Calculated properties

At the HSE06@PBE level, a 2D sheet of gallium selenide (two layers, parallel, Se over Ga) shows a computed E_g^dir of 2.279 eV. At the DFT-LDA level, a 2D sheet of magnesium iodide (two layers, parallel, I over I) shows a computed E_g^dir of 3.714 eV. At the HSE level, a sheet of WTe2 (two layers, parallel, Te over Te) shows a computed E_g^dir of 1.628 eV. At the DFT-LDA level, a 2D sheet of InGaSeTe shows a computed E_g^dir of 0.290 eV. At the HSE level, a 2D sheet of platinum disulfide shows a computed E_g^dir of 2.908 eV. At the HSE06@PBE level, a 2D sheet of platinum dioxide (two layers, parallel, O over O) shows a computed E_g^dir of 3.533 eV. According to HSEsol, a 2D sheet of zirconium disulfide (two layers, turned 180°, S over a deeper S) has a computed E_g^dir of 2.485 eV. At the HSE03 level, a 2D sheet of GeBiSbS4 shows a computed E_g^dir of 0.627 eV. At the HSE03 level, a 2D sheet of lead iodide (two layers, parallel, I over I) shows a computed E_g^dir of 3.188 eV. According to PBE0@PBE, a 2D sheet of gallium telluride (two layers, turned 180°, Te over a hollow) has a computed E_g^dir of 2.409 eV. At the WC level, a 2D sheet of platinum diselenide (two layers, parallel, Se over Pt) shows a computed E_g^dir of 1.077 eV. At the DFT-LDA level, a 2D sheet of InGaSe2 (two layers, parallel, Se over a hollow) shows a computed E_g^dir of 1.137 eV. At the HSE06@PBE level, a 2D sheet of gallium(II) sulfide (two layers, parallel, S over Ga) shows a computed E_g^dir of 3.197 eV. At the r²SCAN level, a 2D sheet of cadmium iodide (two layers, turned 180°, I over I) shows a computed E_g^dir of 2.978 eV. According to PBE+D3(BJ), a 2D sheet of cadmium bromide has a computed E_g^dir of 3.295 eV. At the HSE03 level, a sheet of SnSSe (two layers, turned 180°, S over Se) shows a computed E_g^dir of 1.569 eV. According to HSE06+D3(BJ), a 2D sheet of InGaS2 (two layers, parallel, S over Ga) has a computed E_g^dir of 2.319 eV. According to HSE06@PBE, a sheet of Sb2SeTe2 (two layers, turned 180°, Te over Se) has a computed E_g^dir of 0.739 eV. At the optB86b-vdW level, a sheet of WSeTe (two layers, parallel, Te over Se) shows a computed E_g^dir of 0.936 eV. At the HSE06@PBE level, a 2D sheet of BiSbSTe2 (two layers, parallel, Te over Sb) shows a computed E_g^dir of 0.974 eV. According to HSE06@PBE, a sheet of In2SeS (two layers, parallel, Se over a hollow) has a computed E_g^dir of 1.853 eV. At the HSE06@PBE level, a 2D sheet of tin diselenide shows a computed E_g^dir of 1.821 eV. At the vdW-DF-cx level, a 2D sheet of LuTlPI (two layers, turned 180°, Tl over I) shows a computed E_g^dir of 1.890 eV. According to HSE, a 2D sheet of MoSSe (two layers, parallel, Se over Mo) has a computed E_g^dir of 1.425 eV. At the HSE06@PBE level, a 2D sheet of bismuth sulfide shows a computed E_g^dir of 2.050 eV. According to PBE+D4, a 2D sheet of indium monoselenide (two layers, parallel, Se over a hollow) has a computed E_g^dir of 1.067 eV. According to HSE06+D3(BJ), a 2D sheet of tin disulfide (two layers, parallel, S over Sn) has a computed E_g^dir of 2.439 eV. At the HSE level, a 2D sheet of SbBiSeTe2 shows a computed E_g^dir of 1.452 eV. According to HSEsol, a 2D sheet of molybdenum disulfide (two layers, turned 180°, S over S) has a computed E_g^dir of 2.419 eV. At the HSE06@PBE level, a sheet of SnSb2Se2Te2 (two layers, parallel, Te over Sn) (remark: doubtful: the gap is so narrow that the bands may be crossed or inverted) shows a computed E_g^dir of 0.191 eV. According to HSEsol, a 2D sheet of BiSbSe2Te (two layers, parallel, Se over Te) has a computed E_g^dir of 0.906 eV. According to PBE+D3(BJ), a 2D sheet of indium monotelluride has a computed E_g^dir of 1.690 eV.